Calculated properties

compound & system & functional & remark & O 1s binding energy shift without final-state effects, relative to the O average in the defect-free film [eV] & O 1s BE shift (initial state only, same atom, defective minus pristine) [eV] \\
\hline
InGaZnO$_4$ (amorphous, quench rate = 3 K/ps) & O atom (bonded to 2 Ga and 1 Zn; 3.71 Å from the defect) at interstitial H (charge -1; as H on metal; nearest metals Zn at 1.6 Å, Zn at 1.8 Å, Ga at 2.8 Å, Ga at 3.0 Å and In at 3.1 Å) & r2SCAN & not checked against measurements; a learned potential made the glass; usually not the lowest form at this charge; without the cell's charged background, about 0.2 eV higher per unit of positive charge; with the core hole its sign may differ & -0.03 & 0.11 \\